- monoclinic TaMo₂S₃Se₃ (Cm, monoclinic): LDA N(E) within ~0.2 eV of EF 0.355 states/eV per atom
- tetragonal Y₅CoAg₄ (P4/mmm, tetragonal): r²SCAN N(E) within ~0.2 eV of EF 0.677 states/eV per atom, degree of spin polarisation around EF 1.48 %, maximum site-projected spin moment 1.564 μ_B
- orthorhombic Sn₂Si₂CGe₃ (Cmm2, orthorhombic): LDA N(E) within ~0.2 eV of EF 0.189 states/eV per atom
- tetragonal Pd₅Cu (P4/mmm, tetragonal), using the Pd₅Ag cell parameters: vdW-DF3-opt1 N(E) within ~0.2 eV of EF 1.895 states/eV per atom
- Sr4Hg3Ga (Pmm2): HSE06 N(E) within ~0.2 eV of EF 0.666 states/eV per atom, Voigt–Reuss–Hill shear modulus 12.08 GPa, Hill-averaged Young's modulus 31.57 GPa, Voigt-Reuss-Hill Poisson ratio ν_VRH 0.306, vL (polycrystal) 2.617 km s⁻¹, shear sound speed (polycrystalline) 1.382 km s⁻¹
- trigonal W₂Mo₂CrN₅ (P3m1, trigonal), ε_[0001] = -1.5%, uniaxial: GGA-PBEsol N(E) within ~0.2 eV of EF 0.607 states/eV per atom, E_strain 4.628 meV per atom, uniaxial tensile stress (negative in compression) -10.12 GPa
- cubic LaPd₄Zn (F4̄3m, cubic): HSE06 N(E) within ~0.2 eV of EF 0.299 states/eV per atom
- hexagonal ordered Mg₀.₈₇₅Zn₀.₁₂₅ (P6̄m2, hexagonal): BEEF-vdW (remark: doubtful) N(E) within ~0.2 eV of EF 0.342 states/eV per atom
- orthorhombic RhNiAgIn₃ (Amm2, orthorhombic): BEEF-vdW N(E) within ~0.2 eV of EF 0.473 states/eV per atom
- rhombohedral Li₂CaAg₂As₂ (R3̄m, rhombohedral), ε_[0001] = -0.75%, uniaxial: GGA-PBEsol N(E) within ~0.2 eV of EF 0.129 states/eV per atom, E_strain 0.288 meV per atom, uniaxial tensile stress (negative in compression) -0.625 GPa
- tetragonal BaCu₂SnGe (I4mm, tetragonal): r²SCAN N(E) within ~0.2 eV of EF 0.377 states/eV per atom
- Ti3Cr5 (Im-3m): r²SCAN (remark: doubtful) N(E) within ~0.2 eV of EF 0.903 states/eV per atom, degree of spin polarisation around EF -81.86 %, maximum site-projected spin moment 2.724 μ_B